Calculated properties

DFT (PBEsol) run on Nb3Pd (Cmmm) finished: room-temperature resistivity = 17.9 micro-ohm cm